Calculated properties

## SiO₂-on-silicon system with (111) substrate orientation, Si atom (bonded to 4 O at 1.60 to 1.62 Å; 4.0 Å from the defect's centre; 2.4 Å into the amorphous SiO2 from the interface) at interstitial H (charge -1; 0.6 Å into the amorphous SiO2 from the interface) in a stack
PBEsol ΔSCF on HSE06 geometries results
remark: atoms' shifts narrowly missed their lab check; one small model of the interface; a lower structure may be missing; the frozen core made Si's shifts 12% too large in test molecules
XPS binding-energy shift of Si 2p from the same atom's defect-free value: -0.34 eV
initial-state contribution to the Si 2p core-level shift relative to the same atom without the defect: -0.33 eV
final-state term of ΔE_B(Si 2p) relative to the same atom in the defect-free model: -0.01 eV